First-principles data

LaMg₃ (100) deposited on Ba₃GeO (010) | r2SCAN+rVV10 with HSE06 band edges (remark: this method failed a lab check: a barrier's change between two metals on one substrate) | electron Schottky barrier 0.0371 eV | hole Schottky barrier 0.543 eV
Ti₉Se₂ (010) deposited on LuTaO₄ (11-1) | r2SCAN+rVV10 with HSE06 band edges (remark: this method failed a lab check: a barrier's change between two metals on one substrate) | electron Schottky barrier 1.13 eV | hole Schottky barrier 4.58 eV
MgAg (110) deposited on tetragonal ZrO₂ (001), lattice match 2 | r2SCAN+rVV10 with HSE06 band edges (remark: this method failed a lab check: a barrier's change between two metals on one substrate) | electron Schottky barrier 0.638 eV | hole Schottky barrier 5.05 eV
Sn–GaP (100) interface | r2SCAN with HSE06 band edges (remark: this method failed a lab check: a barrier's change between two contacts on one III–V crystal; this method failed a lab check: a barrier's change between two nitrides or other such compounds on Si or Ge) | electron Schottky barrier 0.951 eV | hole Schottky barrier 1.28 eV
Ni (111) deposited on BP (111)B | r2SCAN+rVV10 with HSE06 band edges (remark: this method failed a lab check: a barrier's change between two metals on one substrate) | electron Schottky barrier 0.918 eV | hole Schottky barrier 1.03 eV
Im-3m Nb(100) on I41/a HfGeO4(001) | r2SCAN+rVV10 with HSE06 band edges (remark: this method failed a lab check: a barrier's change between two metals on one substrate) | electron Schottky barrier 1.31 eV | hole Schottky barrier 4.93 eV
YRh₂ (110) deposited on Ba₃SiO₅ (112) | r2SCAN+rVV10 with HSE06 band edges (remark: this method failed a lab check: a barrier's change between two metals on one substrate) | electron Schottky barrier 1.37 eV | hole Schottky barrier 3.57 eV
monolayer MoSSe (Se side down) on Al(100) | r2SCAN+rVV10 with HSE06 band edges (remark: this method failed a lab check: a barrier's change between two contacts, against spectra) | electron Schottky barrier 0.835 eV | hole Schottky barrier 1.11 eV